Computed values

GGA-PBEsol gives Al_Te in TeO3 in R-3c (1 in 8) a net spin magnetisation per cell of 3 μ_B and a largest on-site spin moment of 0.369 μ_B.

LDA gives a (100) slab of AgCl in P42/mnm (14.1 Å film) an E_vac − E_CBM of 5.36 eV. In experiments on AgCl (Fm-3m), the electron affinity is 3 eV.

MACE-MPA-0+D3(BJ) (machine-learned potential) predicts that BiSbSeTe2 in Cm has a formation energy from the elements of -0.27 eV/atom.

LDA gives Nb substituting for Ta in θ-TaN in P-6m2 (25% Nb) an average DOS within approximately ±0.4 eV of the Fermi level of 0.094 states/eV per atom.

MEAM (force field) gives Fe5CoNi4 in P4/mmm a c44 of 84.15 GPa, a Hill-averaged Poisson ratio of 0.337, a longitudinal sound velocity v_l (polycrystalline) of 5.783 km/s, a polycrystalline shear wave velocity of 2.869 km/s and a Debye temperature derived from elastic moduli of 424.9 K.

r²SCAN predicts that Sb_i[0] in Ti5In2Sb in I4/mmm (32-atom cell) has a greatest distance moved by any host atom of 0.875 Å.

GGA-PBEsol gives LaHO2 in P21/m a compression modulus of 93 GPa.

r²SCAN gives a (100) slab of Ta2AuAl in I4/mmm (7.8 Å film) a surface energy γ of 2.31 J/m².

HSE predicts that a neutral H interstitial in Hf2ZrRhAu2Al3 in Amm2 (36-atom cell, from the pure elements) (remark: doubtful: it includes the strain energy of another functional's geometry) has a formation enthalpy of 0.07 eV.

rVV10 gives Ta_i[0] in TiHfTaSe6 in P3m1 (36-atom cell, from the pure elements) a formation enthalpy of -0.39 eV.

HSEsol gives the (101) surface of Rb2PoCl6 in I4/m (6.0 Å film) a calculated band gap E_g of 4.40 eV.

GGA-PBEsol predicts that YAgTeS in Cmm2 has an electron effective mass m* of 0.35 m_e.